Simulation summary

A defect pair of a vacant oxygen site and tin incorporated on the hafnium sublattice (Va_{O}–Sn_{Hf}) in monoclinic HfO2 (O site with 3 Hf ligands, mean bond length 2.08 Å, net spin moment 0 μB when the charge is +2 and 1 μB when it is +1, metastable geometry at charge +2) was studied in r²SCAN (remark: one charge is never the lowest (negative U)), where its ΔQ (+2/+1) equals 3.81 amu^½ Å and its maximum atomic displacement between charge states +2 and +1 equals 0.26 angstrom.

Within r²SCAN, iridium incorporated on the silicon sublattice (Ir_{Si}) in β-N4Si3 (spin-polarized, total moment 2 μB at charge state -1 and 1 μB at charge state -2) (remark: the spin is unsure) is found to have a ΔQ (-1/-2) of 4.52 amu^½ Å and a maximum atomic displacement between charge states -1 and -2 of 0.36 angstrom.

Within HISS, a tantalum interstitial defect (Ta_{i}) in diamond cubic Si (spin-polarized, total moment 2 μB at charge state +1 and 1 μB at charge state 0) (remark: the spin is unsure) is found to have a ΔQ (+1/0) of 1.12 amu^½ Å and a maximum atomic displacement between charge states +1 and 0 of 0.08 angstrom.

A defect pair of a vacant oxygen site and arsenic incorporated on the silicon sublattice (Va_{O}–As_{Si}) in α-quartz O2Si (spin-polarized, total moment 1 μB at charge state 0 and 0 μB at charge state -1) was studied in DD-r2SCAN, where its ΔQ (0/-1) equals 5.53 amu^½ Å and its maximum atomic displacement between charge states 0 and -1 equals 0.53 angstrom.